At the DFT (LDA) level, Nb$_\text{Si}$ in thortveitite-type In$_2$Si$_2$O$_7$ (25% Nb) (remark: doubtful: the moment doesn't fit the electron count, so bands are partly filled on this k-mesh) shows a total magnetic moment per cell of 0.610 μB and a maximum spin magnetic moment on a single atom of 0.358 μB.
According to hybrid DFT (HSE06), Os2SiGe (P21) has a formation energy from the elements of -0.27 eV/atom.
According to DFT (r2SCAN), orthorhombic NbNi$_2$ (Cmcm, orthorhombic) (remark: doubtful: it includes the strain energy of another functional's geometry) has a formation energy from the elements of -0.24 eV/atom.
According to hybrid DFT (HSE06), hexagonal CaAs (P$\bar{6}$2m, hexagonal) has a calculated bandgap of 0.38 eV.
At the OFR2 level, Hf3P (I-4) (remark: doubtful: it includes the strain energy of another functional's geometry) shows a formation energy from the elements of -0.81 eV/atom.
At the hybrid DFT (HSE06) level, ZrMoSeTe3 (P3m1) shows an electronic DOS in a window of about ±0.4 eV centered on the Fermi energy of 0.204 states/eV per atom.
At the optB88-vdW level, a thin (10$\bar{1}$0)-oriented layer of Ca$_2$RhZn$_3$ (about 9 Å thick (on the ordered crystal's own axes), with Y for the outermost Ca) shows a WF of 3.27 eV.
At the DFT (r2SCAN) level, a thin (11$\bar{2}$0)-oriented layer of IrB (about 14 Å thick, with Ru for the outermost Ir) shows a WF of 4.81 eV.
According to AM05, a neutral Ga vacancy in PdGaF6 (P-1) (32-atom cell) has an electronic DOS in a window of about ±0.4 eV centered on the Fermi energy of 0.530 states/eV per atom.
At the DFT (LDA) level, the (11-20) surface of Mg4IrPdIn2 (P-6m2) (9.2 Å film) (remark: doubtful) shows an electronic DOS in a window of about ±0.2 eV centered on the Fermi energy of 0.522 states/eV per atom.
At the DFT (r2SCAN) level, a neutral O vacancy (3-fold site) in CaHfO3 (Imma) (30-atom cell, from the pure elements) shows a defect formation energy of 7.28 eV.
At the hybrid DFT (HSE06) level, Pd$_\text{Ni}$ in monoclinic Ru$_2$NiCu (P2/m, monoclinic) (1 in 8) shows an electronic DOS in a window of about ±0.4 eV centered on the Fermi energy of 0.844 states/eV per atom.
According to hybrid DFT (HSE06), the (010) surface of ScAlO3 (P21/m) (11.3 Å film) has a mean NN distance of 1.825 Å, a vertical distance between the film's topmost and bottommost nuclei of 9.853 Å and a shortest interatomic distance d$_{min}$ of 1.683 Å.
At the DFT (PBEsol) level, a neutral Cd vacancy (site 3 of 6) in CdS (P1) (36-atom cell) shows a mean outward displacement of first-shell atoms from the defect site of -0.123 Å and a maximum host-atom displacement of 0.174 Å.
At the DFT (r2SCAN) level, Zr$_\text{Sc}$ in rhombohedral Sc$_3$VO$_6$ (R$\bar{3}$, rhombohedral) (16.7% Zr) shows a lattice constant a of 8.873 Å, a lattice parameter c of 10.29 Å, an average of the 6 shortest interatomic distances from the doping site of 2.109 Å and a change in cell volume per atom of 1.876 %.
According to DFT (PBEsol), a thin (010)-oriented layer of Ti$_4$Fe$_2$As$_3$ (about 11 Å thick ({10-10} on the underlying hexagonal axes), with Nb for the outermost Ti) has a magnetic moment per atom of 0.38 μB/atom.